Calculated properties

ordered BiBr<sub>0.5</sub>I<sub>2.5</sub> in Cm, two-dimensional structure, N = 4 layers; PBE+D3(BJ); energy of cleavage: 0.20 J/m²
HfZr<sub>2</sub>N<sub>4</sub> in I-42d; PET-OMat-S (machine-learned potential); G<sub>VRH</sub>: 25.32 GPa; E<sub>Hill</sub>: 71.19 GPa; maximum phonon frequency at Γ (simulation cell): 771.5 1/cm; energy relative to the composition-weighted average of Hf<sub>3</sub>N<sub>4</sub> and Zr<sub>3</sub>N<sub>4</sub> in their I-43d forms: -0.336 meV/atom; VRH Poisson's ratio: 0.406
K2PtC2 in P-3m1, (11-20) surface, 10.2 Å film; r²SCAN; ionization potential (IP): 2.23 eV
Ta<sub>2</sub>WMo<sub>2</sub>C<sub>5</sub> in P3m1, iron atom occupying a tungsten lattice site, substitution level 1/4; vdW-DF-cx; mean density of states in a window of roughly ±0.4 eV centred on E<sub>F</sub>: 0.378 states/eV per atom